DFT-r2SCAN run on Cu7Al (space group Fm-3m), neutral Cu-on-Al antisite, 32-atom cell finished: mean radial shift ⟨Δr⟩ of the defect's first neighbours (negative if inward) = -0.013 angstrom, largest atomic shift in the host crystal = 0.013 angstrom
DFT-r2SCAN run on Pb4S3Te (space group Amm2, No. 38), neutral Pb antisite on the Te site, 32-atom cell finished: mean radial shift ⟨Δr⟩ of the defect's first neighbours (negative if inward) = -0.004 angstrom, largest atomic shift in the host crystal = 0.052 angstrom
DFT-r2SCAN run on Ag2Au9Pd (space group P4/mmm, No. 123), neutral vacancy on the Ag sublattice, 24-atom cell (remark: doubtful: the cell, or its vacuum, may be too small for this result) finished: mean radial shift ⟨Δr⟩ of the defect's first neighbours (negative if inward) = -0.039 angstrom
DFT-r2SCAN run on CuAu3Pd2 (space group C2/m, No. 12), neutral Au antisite on the Cu site, 36-atom cell finished: mean radial shift ⟨Δr⟩ of the defect's first neighbours (negative if inward) = 0.048 angstrom, largest atomic shift in the host crystal = 0.095 angstrom
DFT-r2SCAN run on Ba3Sr3AgZn2 (space group P31m), neutral Sr-on-Ba antisite, 27-atom cell finished: mean radial shift ⟨Δr⟩ of the defect's first neighbours (negative if inward) = -0.064 angstrom, largest atomic shift in the host crystal = 0.168 angstrom
DFT-r2SCAN run on Nb3Al4C6 (space group R-3m, No. 166), neutral vacancy on the C sublattice (next to 3 Al and 3 Nb), 52-atom cell finished: mean radial shift ⟨Δr⟩ of the defect's first neighbours (negative if inward) = 0.064 angstrom, largest atomic shift in the host crystal = 0.084 angstrom
DFT-r2SCAN run on MgAg6Al (space group P4/mmm), neutral Ag-on-Al antisite, 32-atom cell finished: mean radial shift ⟨Δr⟩ of the defect's first neighbours (negative if inward) = 0.030 angstrom, largest atomic shift in the host crystal = 0.035 angstrom
DFT-r2SCAN run on Zn2MgTe3 (space group Cmc21, No. 36), neutral vacancy on the Zn sublattice (site 1 of 2), 24-atom cell finished: mean radial shift ⟨Δr⟩ of the defect's first neighbours (negative if inward) = -0.060 angstrom, largest atomic shift in the host crystal = 0.181 angstrom
r2SCAN+D3(BJ) run on Mo4S4SeTe3 (space group Cm, No. 8), neutral Te antisite on the S site (site 2 of 4), 24-atom cell (remark: doubtful: the result may have an error that comes from the set-up or the analysis) finished: mean radial shift ⟨Δr⟩ of the defect's first neighbours (negative if inward) = 0.080 angstrom
DFT-r2SCAN run on Al4Cu3PdLa2 (space group P-4m2, No. 115), neutral La antisite on the Pd site, 40-atom cell finished: mean radial shift ⟨Δr⟩ of the defect's first neighbours (negative if inward) = 0.416 angstrom, largest atomic shift in the host crystal = 0.423 angstrom
DFT-r2SCAN run on VNbHf2N4 (space group Cm, No. 8), neutral vacancy on the vanadium sublattice, 32-atom cell finished: mean radial shift ⟨Δr⟩ of the defect's first neighbours (negative if inward) = 0.103 angstrom, largest atomic shift in the host crystal = 0.175 angstrom
DFT-r2SCAN run on Heusler AlCo2Hf, neutral vacancy on the Co sublattice, 32-atom cell (remark: doubtful) finished: mean radial shift ⟨Δr⟩ of the defect's first neighbours (negative if inward) = -0.042 angstrom, largest atomic shift in the host crystal = 0.123 angstrom
DFT-HSE06 run on HPN2 (space group P212121, No. 19), neutral vacancy on the N sublattice (3-fold site), 32-atom cell finished: mean radial shift ⟨Δr⟩ of the defect's first neighbours (negative if inward) = -1.100 angstrom, largest atomic shift in the host crystal = 1.157 angstrom
r2SCAN+D3(BJ) run on Sn3TiS8 (space group P3m1, No. 156), neutral S antisite on the Sn site (site 3 of 3), 48-atom cell finished: mean radial shift ⟨Δr⟩ of the defect's first neighbours (negative if inward) = -0.085 angstrom
DFT-r2SCAN run on Al2Cu2NiPtTi2 (space group P-4m2, No. 115), neutral Ti antisite on the Ni site, 32-atom cell finished: mean radial shift ⟨Δr⟩ of the defect's first neighbours (negative if inward) = 0.089 angstrom, largest atomic shift in the host crystal = 0.112 angstrom
DFT-r2SCAN run on AuAgCu2 (space group P4/mmm), neutral Cu vacancy, 32-atom cell finished: mean radial shift ⟨Δr⟩ of the defect's first neighbours (negative if inward) = -0.018 angstrom, largest atomic shift in the host crystal = 0.099 angstrom
DFT-r2SCAN run on In2PAs (space group P1), neutral P-on-As antisite (site 2 of 2), 32-atom cell finished: mean radial shift ⟨Δr⟩ of the defect's first neighbours (negative if inward) = -0.061 angstrom, largest atomic shift in the host crystal = 0.064 angstrom
DFT-r2SCAN run on NiPt2Si4 (space group R-3m, No. 166), neutral Pt antisite on the Si site (9-fold site), 28-atom cell finished: mean radial shift ⟨Δr⟩ of the defect's first neighbours (negative if inward) = 0.020 angstrom, largest atomic shift in the host crystal = 0.249 angstrom
DFT-r2SCAN run on Pt2YMg (space group Fm-3m, No. 225), neutral Y antisite on the Pt site, 32-atom cell finished: mean radial shift ⟨Δr⟩ of the defect's first neighbours (negative if inward) = 0.181 angstrom, largest atomic shift in the host crystal = 0.189 angstrom
DFT-PBEsol run on palladium(II) sulfide (space group P-3m1, No. 164), neutral vacancy on the S sublattice, under +2% of biaxial strain in the (0001) plane, 36-atom cell finished: mean radial shift ⟨Δr⟩ of the defect's first neighbours (negative if inward) = -0.279 angstrom, largest atomic shift in the host crystal = 0.354 angstrom
DFT-r2SCAN run on RuCrTa2 (space group Fm-3m, No. 225), neutral vacancy on the Ru sublattice, 32-atom cell finished: mean radial shift ⟨Δr⟩ of the defect's first neighbours (negative if inward) = -0.073 angstrom, largest atomic shift in the host crystal = 0.073 angstrom
DFT-r2SCAN run on SnNb14Ta (space group P4/mmm, No. 123), neutral Ta antisite on the Nb site (site 2 of 5), 32-atom cell finished: mean radial shift ⟨Δr⟩ of the defect's first neighbours (negative if inward) = 0.005 angstrom, largest atomic shift in the host crystal = 0.015 angstrom
DFT-r2SCAN run on PdMoHf2 (space group Fm-3m, No. 225), neutral Pd antisite on the Mo site, 32-atom cell finished: mean radial shift ⟨Δr⟩ of the defect's first neighbours (negative if inward) = 0.030 angstrom, largest atomic shift in the host crystal = 0.030 angstrom
DFT-r2SCAN run on Sn12GeSiO16 (space group P3m1, No. 156), neutral vacancy on the Sn sublattice (site 1 of 4), 30-atom cell finished: mean radial shift ⟨Δr⟩ of the defect's first neighbours (negative if inward) = 0.026 angstrom, largest atomic shift in the host crystal = 0.588 angstrom